Calculated properties

- tetragonal RhIrLa2P2O2 (P-4m2, No. 115): HSE12s density of states within about 0.4 eV of the Fermi level 0.378 states/eV per atom
- triclinic Cr2CoSSe3 (P1, No. 1), neutral selenium monovacancy (site 3 of 3), cell size N_atoms = 28: PBEsol+DMFT largest lasting moment of a d shell in the paramagnet 3.550 μB, largest instantaneous moment of a d shell 3.748 μB
- BaMg2Ag2Ga2 (R-3m), Al substituting for Ga, 1 in 8: r²SCAN+D3(BJ) density of states within about 0.4 eV of the Fermi level 0.506 states/eV per atom
- cubic GeTe: vdW-DF3-opt2 bulk modulus 50 GPa [expt.: GeTe (R3m): bulk modulus = 49.9 GPa]
- tetragonal Ni4PtCo4 (I4/mmm, No. 139), (110) surface, 10.6 Å thin film: r²SCAN (remark: doubtful: the run may have ended in a false, metastable or unconverged electronic or spin state) mean distance to the nearest neighbour 2.418 Å, shortest distance between two atoms 2.372 Å
- tetragonal Al4PdSi (I41/amd, No. 141), (110) surface, 8.4 Å thin film: r²SCAN mean distance to the nearest neighbour 2.515 Å, distance between the film's outermost nuclei 6.475 Å, shortest distance between two atoms 2.462 Å
- hexagonal Ag2Ba2AsSb (P-6m2, No. 187), arsenic-site germanium, 1 out of 4: r²SCAN substitution energy 1.44 eV
- Sc3Se, thin (001)-oriented layer, thickness of about 8 Å, with substitution of the outermost Sc by In: PBEsol work function 3.94 eV
- trigonal Cd3STe2 (P3m1, No. 156), (11-20) surface, 8.9 Å thin film: r²SCAN+D3(BJ)-ATM ionization potential 5.72 eV
- Rh2Pt3 (I4/mmm), (110) surface, 5.8 Å film: r²SCAN work function 5.44 eV
- Co3Zn (P4/mmm), (110) surface, 8.9 Å film: HSE06 (remark: doubtful: it includes the strain energy of another functional's geometry) surface energy 1.43 J/m2
- monoclinic Al3InAsSb3 (Pm, No. 6), antimony-site germanium (next to 2 Al and 2 In), 1 out of 12: LDA calculated gap between filled and empty levels 0.000 eV
- monoclinic AlGa5Sb6 (Pm, No. 6), neutral gallium on the antimony site (site 3 of 6), cell size N_atoms = 24: HSE06 calculated widest gap near the Fermi level 0.411 eV, calculated gap between filled and empty levels 0.000 eV
- tetragonal AlIr5Mg2B2 (P4/mbm, No. 127), iridium-site platinum (4-fold site), 1 out of 20: r²SCAN density of states within about 0.4 eV of the Fermi level 0.244 states/eV per atom
- monoclinic NbInO4, niobium-site rhenium, 1 out of 4: optB88-vdW (remark: doubtful: it includes the strain energy of another functional's geometry) substitution energy 5.46 eV
- Co2PtPd (P4/mmm): EAM (force field) elastic constant C44 96.75 GPa, Poisson's ratio (Hill average) 0.358, longitudinal speed of sound in a polycrystal 4.698 km/s, transverse speed of sound in a polycrystal 2.209 km/s, elastic Debye temperature 314.7 K
- tetragonal AgNiTi (I4mm, No. 107): LDA (remark: doubtful: it includes the strain energy of another functional's geometry) formation energy -0.20 eV/atom
- tetragonal AuLa2Ge (P4/mmm, No. 123): OFR2 (remark: doubtful: it includes the strain energy of another functional's geometry) formation energy -0.78 eV/atom
- chalcopyrite AlCuSe2 (I-42d, No. 122), copper-site iridium, 1 out of 10: LDA calculated gap between filled and empty levels 0.193 eV
- monoclinic HfTlSe2Cl (P21/m, No. 11), (100) surface, 8.2 Å thin film: r²SCAN ionization potential 5.72 eV
- monoclinic NiIr2Ge4 (C2/m, No. 12), (001) surface, 11.1 Å thin film: PBEsol density of states within about 0.2 eV of the Fermi level 0.514 states/eV per atom
- monoclinic Ga4PAs2Sb (Pm, No. 6), arsenic-site silicon (site 1 of 2), 1 out of 8: HSE06 calculated widest gap near the Fermi level 0.535 eV, calculated gap between filled and empty levels 0.000 eV
- Zr2Pt2SSe7 (P3m1), Bi substituting for Se (site 3 of 7), 1 in 21: r²SCAN density of states within about 0.4 eV of the Fermi level 0.227 states/eV per atom
- tetragonal In5RhSc (P4/mmm, No. 123), scandium-site yttrium, 1 out of 4: r²SCAN+SOC density of states within about 0.4 eV of the Fermi level 0.321 states/eV per atom
- monoclinic HgCd2Ag3P3S12 (C2, No. 5): HSE06 formation energy -0.37 eV/atom
- rhombohedral AlGa6P6As (R3m, No. 160), gallium-site mercury (site 3 of 6), 1 out of 18: r²SCAN lattice constant a 3.890 Å, lattice constant c 66.77 Å, mean distance from the doped site to its 4 nearest neighbours 2.517 Å, change in volume per atom 0.938 %
- monoclinic Fe2Ca2O4BrCl (Cm, No. 8): HSE06 magnetic moment 1.00 μB/atom
- cubic ZnCuLaMg (F-43m, No. 216), (110) surface, 7.3 Å thin film: HISS density of states within about 0.2 eV of the Fermi level 0.682 states/eV per atom
- trigonal Si4CGe3 (P3m1, No. 156), (11-20) surface, 5.5 Å thin film: vdW-DF2 (remark: doubtful) density of states within about 0.2 eV of the Fermi level 0.192 states/eV per atom
- tetragonal Ga4V2Er (I4/mmm, No. 139), (101) surface, 4.0 Å thin film: CHGNet 0.3.0 (machine-learned potential) surface energy 0.85 J/m2
- CoNiCuAl2 (P3m1), (11-20) surface, 7.8 Å film: vdW-DF2 work function 4.47 eV
- tetragonal HgTl2GeTe4 (I-42m, No. 121): PET-OMAD-S (machine-learned potential) formation energy -0.17 eV/atom